Simulation summary

H interstitial in amorphous In-Sn-O (In:Sn = 5:1), Fermi level at the conduction band edge, relative to ½H₂ / HSE06 hybrid DFT (remark: a learned potential made the glass; not checked against measurements) / standard deviation over samples of the formation energy at the most stable site (charge +1): 0.08 eV / standard deviation over samples of the formation energy at the most stable site (charge -1, counting only the hydride at -1): 0.30 eV
an O vacancy in amorphous InGaZnO4 (cooled at 270 K/ps), Fermi level at the conduction band minimum, against ½O2 / r2SCAN meta-GGA (remark: a learned potential made the glass; not checked against measurements) / standard deviation over samples of the formation energy at the most stable site (charge +2): 0.20 eV